dissociation of adsorbed Al(CH3)2Cl into adsorbed Al(CH3)2 and Cl on Mo(321) / r2SCAN+rVV10//rev-vdW-DF2 (remark: this method puts whole depositions too far uphill) / energy of reaction with all species adsorbed separately: -0.69 eV
elementary step *RuCl → *Ru + *Cl on Ru(0001) / optB88-vdW//rev-vdW-DF2 (remark: this method puts whole depositions too far uphill) / energy of reaction with all species adsorbed separately: -0.07 eV
W(110) with a terrace Br density of 3.5 per nm², etch step *WBr + *Br → WBr2(g) (the W is an adatom, and takes Br from the terrace), A = 1.13 nm² per surface cell / RPBE//r2SCAN+rVV10 (remark: not checked against measurements; its electronic state is in doubt; the open-shell product is less sure) / reaction energy including product desorption: 5.52 eV
the reaction AlHI2* → AlI2* + H* on Al/Ir-terminated IrAl(110) / r2SCAN+rVV10//rev-vdW-DF2 (remark: this method puts whole depositions too far uphill; a bond is so stretched that an adsorbate may be little more than its pieces) / energy of reaction with all species adsorbed separately: -0.11 eV
a-SiCN:H with 39 at.% H (modeled as Si36N22C28H54), reaction Si-N + H2 → Si-H + H-N of one molecule with one Si-N bond, one typical 1.77 Å Si–N bond, bonded neighbours: 1 N and 3 C for the target Si, 3 Si for the outgoing N, whose back-bonds lie at 113° and 119° to the bond / rev-vdW-DF2 on r2SCAN+rVV10 geometries (remark: the same calculation in r2SCAN+rVV10 missed its lab check on reaction energies; the glass is a bond-switching model) / ΔE_rxn (vs. free molecule + empty glass, negative = favourable): 1.22 eV
the reaction Rh(CH2CHCHCH2)(Cp)* → Rh(Cp)* + CH2CHCHCH2* on Rh(211) / optB88-vdW//rev-vdW-DF2 (remark: this method puts whole depositions too far uphill) / energy of reaction with all species adsorbed separately: -1.37 eV
reaction Al(dmap)(CH3)* → Al(dmap)* + CH3* on Al/Ni-terminated NiAl(110), dmap: 1-dimethylamino-2-propoxide / RPBE//rev-vdW-DF2 (remark: this method puts whole depositions too far uphill) / energy of reaction with all species adsorbed separately: 0.63 eV
dissociation step *Co(CO)4 → *Co(CO)3 + *CO on the (110) facet of CoAl terminated by both Al and Co / rev-vdW-DF2 (remark: this method puts whole depositions too far uphill) / energy of reaction with all species adsorbed separately: -0.88 eV
hydroxylated monoclinic HfO2(-111), with 2.3 terminal OH and 2.3 bridging OH per nm², reaction O-H* + HfCp2Cl2 → O-Hf(C5H5)2Cl* + HCl (first ligand exchange), 1.31 nm² cell / ωB97M-V//r2SCAN+rVV10 (remark: not checked against measurements; the reference surface relaxed to a lower form; the surface rearranged as it relaxed) / ΔE_rxn from the separated reactants to the separated products: -0.64 eV / E(separated products, best site found) − E(separated reactants): -0.80 eV
cleavage of SiCl2CH3* into CH3* and SiCl2* on IrSi(011) terminated by Si (axis convention b < a < c) / optB88-vdW//rev-vdW-DF2 (remark: not checked against measurements) / energy of reaction with all species adsorbed separately: -0.40 eV
mono-H-terminated Si(100)-(2×1) (one H bonded to each dimer atom), etch step (*Ge)(*Si)(*SiH)SiH + F2(g) → (*Ge)(*Si)SiHF + *SiHF (F2 breaking the Si-Si dimer bond; Ge in place of one of the site's Si neighbours), A = 1.18 nm² per surface cell / r2SCAN+rVV10 (remark: not checked against measurements) / reaction energy from the separated reactants to the product: -7.88 eV / lowest reaction energy found among the sites, separated reactants to product: -7.95 eV
loss of one I atom from adsorbed SiHI3 to the surface, forming SiHI2* and I*, on Si-terminated NbSi2(10-12) / optB88-vdW//rev-vdW-DF2 (remark: not checked against measurements; an adsorbate has partly split) / energy of reaction with all species adsorbed separately: -0.66 eV